Simulation summary

PBEsol gives P(Sb) (5-fold site) in USb2 (P4/nmm) (1-in-16 replacement) an electronic density of states near the Fermi level (within about 0.4 eV) of 2.132 states/eV per atom, a spin polarization ratio near the Fermi energy of -0.45 %, a M_tot per cell of 0.152 μB and a maximum spin magnetic moment on a single atom of 1.819 μB.
PET-MAD-S 1.6 (machine-learned potential) gives Ta2MoN3 (Pmc2_1) a K0 of 277 GPa.
DSH predicts that Fe(Mn) in MgMnC2O6 (R-3) (1-in-4 replacement) has a calculated highest occupied to lowest unoccupied eigenvalue gap of 7.547 eV, a M_tot per cell of 19 μB and a maximum spin magnetic moment on a single atom of 4.697 μB.
PBEsol gives ordered Cd0.25Zn0.25Hg0.5Se0.75Te0.25 (Cm) an enthalpy of formation of -0.35 eV/atom.
r2SCAN+SOC predicts that Hf2CoN2 (I4/mmm) has an electronic density of states near the Fermi level (within about 0.2 eV) of 0.344 states/eV per atom.
PBEsol gives BaBi5 (Immm) (remark: doubtful: it relaxed to a cell whose proportions differ from the given one's by over 8%) a softest optical mode frequency at q = 0 (negative if unstable) of 38.69 cm^-1.
HSE06 predicts that Rh(Si)⁰ in YRh4Si2 (P4_2/mnm) (28-atom supercell, elemental reference states) (remark: doubtful: it includes the strain energy of another functional's geometry) has an E_f of 2.96 eV.
PBEsol predicts that Cd(Co) in delafossite PdCoO2 (1-in-7 replacement) has a substitutional energy of 2.63 eV.
r²SCAN gives wurtz-stannite Ag2ZnSiS4 an orientationally averaged effective hole mass (harmonic average) of 1.031 m₀.
r²SCAN gives the Be4B (100) surface (P4/nmm) (slab thickness = 6.7 Å) a mean nearest-neighbour distance of 1.947 Å, a geometric slab thickness excluding atomic radii of 5.388 Å and a shortest nearest-neighbor distance of 1.894 Å.
MACE-MPA-0 (machine-learned potential) gives Au5Cu3 (P4/mmm) a VRH shear modulus G of 28.04 GPa, a Young's modulus E in the Hill approximation of 78.54 GPa, a C11 of 166.2 GPa, a C12 of 107.5 GPa, a C13 of 123.4 GPa and a C33 of 141.8 GPa.
r²SCAN gives CdAg5Al10 (Imm2) (middle dopant pair) (remark: doubtful) an electronic density of states near the Fermi level (within about 0.4 eV) of 0.352 states/eV per atom.